Task: estimate the PBEsol result for NiIr7 (space group C2/m, no. 12) (under biaxial strain of +1.2% in the (100) plane).
Answer: longest distance from Ir to its first shell of neighbours 2.738 Å and strain normal to the (100) plane -0.666 %

Q: What does PBE give for AgIrW2 (space group Pmm2, no. 25) (under 6 GPa pressure)?
A: The longest distance from Ir to its first shell of neighbours is 2.844 Å and the change in volume is -2.127 %.

Task: estimate the PBE result for NiPtIr2Si4 (space group Pm, no. 6) (under biaxial strain of -0.8% in the (100) plane).
Answer: longest distance from Ir to its first shell of neighbours 2.960 Å and strain normal to the (100) plane 0.591 %

Task: estimate the PBEsol result for PdIrMn2 (space group C2/m, no. 12) (under biaxial strain of +1% in the (001) plane).
Answer: longest distance from Ir to its first shell of neighbours 2.789 Å and strain normal to the (001) plane -0.757 %